When the point defect Vac_In⁰ (next to 4 As) in InGaPAs [P3m1, trigonal] (periodic cell with 32 atoms) is calculated with r2SCAN+rVV10 (remark: doubtful: the moment doesn't fit the electron count, so bands are partly filled on this k-mesh), the net spin magnetisation per cell is 0.656 μ_B and the maximum local spin moment is 0.075 μ_B.
When the point defect Irᵢ⁰ in Rb₂IrF₆ [P3̄m1, trigonal] (periodic cell with 27 atoms) is calculated with PBE, the net spin magnetisation per cell is 3.984 μ_B and the maximum local spin moment is 0.762 μ_B.
We ran PBEsol on a neutral Be vacancy in BeSO4 [I-4] (30-atom cell) and found that its net spin magnetisation per cell is 2 μ_B and its maximum local spin moment is 0.327 μ_B.
We ran HSEsol on the point defect Cd_In in InN (on 1 of 18 sublattice sites) (remark: doubtful) and found that its net spin magnetisation per cell is 3 μ_B.
When the point defect Na_K in KCrS₂ [R3̄m, rhombohedral] (on 1 of 7 sublattice sites) is calculated with LDA+U, the net spin magnetisation per cell is 21 μ_B and the maximum local spin moment is 3.187 μ_B.
When the point defect Vac_Sr⁰ in Sr₂LaRuO₆ [R3̄, rhombohedral] (periodic cell with 30 atoms) is calculated with r2SCAN (remark: not the ground state), the net spin magnetisation per cell is 7 μ_B and the maximum local spin moment is 1.461 μ_B.
We ran PBE+D3 on a neutral Ga vacancy (next to 1 Ga, 2 S and 1 Se) in a sheet of Ga2SeS (36-atom cell) and found that its net spin magnetisation per cell is 0.985 μ_B and its maximum local spin moment is 0.238 μ_B.
We ran r2SCAN on the point defect Vac_Al⁰ in ScAlN₂ [P4̄m2, tetragonal] (periodic cell with 32 atoms) and found that its net spin magnetisation per cell is 3 μ_B and its maximum local spin moment is 0.433 μ_B.
When the point defect Al_Ge (site 1 of 3) in Ge₃Si₃N₈ [Cc, monoclinic] (on 1 of 6 sublattice sites) is calculated with LDA (remark: doubtful), the net spin magnetisation per cell is 0.410 μ_B and the maximum local spin moment is 0.072 μ_B.
When the point defect P_Se (site 2 of 4) in Cd₃Hg₃S₂Se₄ [P3m1, trigonal] (on 1 of 12 sublattice sites) is calculated with r2SCAN (remark: doubtful: the moment doesn't fit the electron count, so bands are partly filled on this k-mesh), the net spin magnetisation per cell is 0.556 μ_B and the maximum local spin moment is 0.074 μ_B.
When Cd substituting for Y in Ga3YN4 [P-43m] (1 in 4) is calculated with PBEsol, the net spin magnetisation per cell is 1 μ_B and the maximum local spin moment is 0.131 μ_B.
We ran r2SCAN on C substituting for N in Ge3N4 [I-43d] (1 in 16) and found that its net spin magnetisation per cell is 1 μ_B and its maximum local spin moment is 0.463 μ_B.
We ran PBEsol on the point defect Mn_Li (site 1 of 2) in Li₂TaNbO₆ [R3, rhombohedral] (on 1 of 8 sublattice sites) (remark: doubtful: the moment doesn't fit the electron count, so bands are partly filled on this k-mesh) and found that its net spin magnetisation per cell is 5.258 μ_B and its maximum local spin moment is 4.303 μ_B.
We ran PBE on the point defect Liᵢ⁰ in FeAl₂O₄ [Fd3̄m, cubic] (periodic cell with 28 atoms) and found that its net spin magnetisation per cell is 0.033 μ_B and its maximum local spin moment is 3.391 μ_B.
When the point defect Vac_Al⁰ (site 2 of 5) in GaAl₇N₈ [Pmm2, orthorhombic] (periodic cell with 32 atoms) is calculated with PBEsol (remark: doubtful: the moment doesn't fit the electron count, so bands are partly filled on this k-mesh), the net spin magnetisation per cell is 2.499 μ_B and the maximum local spin moment is 0.448 μ_B.
When the point defect Vac_Cd⁰ in MgCdZn₂S₄ [Amm2, orthorhombic] (periodic cell with 32 atoms) is calculated with PBEsol (remark: doubtful: the moment doesn't fit the electron count, so bands are partly filled on this k-mesh), the net spin magnetisation per cell is 1.11 μ_B and the maximum local spin moment is 0.175 μ_B.